First-principles data

Task: estimate the SevenNet-l3i5 (machine-learned potential) result for Ca₃MgRh₄N₄ (I4/mmm, #139).
Answer: volume per atom 15.2 Å³ per atom

Task: estimate the HSE06 result for ScBiS (P4/nmm, #129).
Answer: volume per atom 23.4 Å³ per atom

Q: What does rVV10 give for ordered Al₀.₂₅In₀.₇₅Te₂ (Cm, #8)?
A: The volume per atom is 32.7 Å³ per atom.

Q: What does PET-OMat-S (machine-learned potential) give for TiCrRu₅Ir (Amm2, #38)?
A: The volume per atom is 13.9 Å³ per atom.